Simulation summary

Q: What does r2SCAN+D3(BJ) give for a Sb-for-Se substitution (SbSe) (site 6 of 6) in Ga3AlSe3S [P3m1] (sublattice concentration 1/18)?
A: The unit cell dimension a is 3.731 Å, the cell parameter along the c axis is 31.76 Å, the average distance from the impurity site to the 3 nearest atoms is 2.572 Å and the lattice volume change on a per-atom basis is 0.414 %.

Q: What does rev-vdW-DF2 give for a Bi-for-S substitution (BiS) in Al4TeSe2S [P3m1] (sublattice concentration 1/4)?
A: The unit cell dimension a is 3.859 Å, the cell parameter along the c axis is 16.38 Å, the average distance from the impurity site to the 3 nearest atoms is 2.686 Å and the lattice volume change on a per-atom basis is 2.425 %.

Task: estimate the PBEsol result for NdIr2Ge2 [P4/nmm].
Answer: unit cell dimension a 4.199 Å, cell parameter along the c axis 10.07 Å, crystallographic density D_x 12.61 g/cc, mean distance to the closest neighbouring atom 2.592 Å and shortest interatomic contact 2.412 Å
In experiments on it, a = 4.222, c = 10.032 Å (CaBe2Ge2 type).

Q: What does r2SCAN give for a Cs-for-Ba substitution (CsBa) in Ba3Cr2S6 [R-3c] (sublattice concentration 1/12) (remark: not the ground state)?
A: The unit cell dimension a is 11.95 Å, the cell parameter along the c axis is 12.84 Å, the average distance from the impurity site to the 8 nearest atoms is 3.355 Å and the lattice volume change on a per-atom basis is 0.754 %.

Q: What does r2SCAN give for BaMgAgGa [R3m]?
A: The unit cell dimension a is 4.736 Å and the cell parameter along the c axis is 17.57 Å.

Task: estimate the HSE06 result for a Cu-for-Ga substitution (CuGa) in Ga2S2Te [I4_1md] (sublattice concentration 1/16).
Answer: unit cell dimension a 7.177 Å, cell parameter along the c axis 10.30 Å, average distance from the impurity site to the 4 nearest atoms 2.354 Å and lattice volume change on a per-atom basis 0.608 %

Task: estimate the PBEsol result for a Ti-for-vanadium substitution (Ti_V) in TaVPd6 [P4/mmm] (sublattice concentration 1/4).
Answer: unit cell dimension a 5.501 Å, cell parameter along the c axis 3.881 Å, average distance from the impurity site to the 12 nearest atoms 2.741 Å and lattice volume change on a per-atom basis 0.271 %

Q: What does HSE06+D3 give for scandium(III) selenide [P-3m1]?
A: The unit cell dimension a is 3.858 Å, the cell parameter along the c axis is 9.643 Å, the crystallographic density D_x is 4.366 g/cc, the mean distance to the closest neighbouring atom is 2.646 Å and the average interlayer spacing is 9.643 Å.
Measurements on Sc2Se3 (Sc2S3 type, orthorhombic, Fddd) find a density of 4.55 g/cm³ (298 K).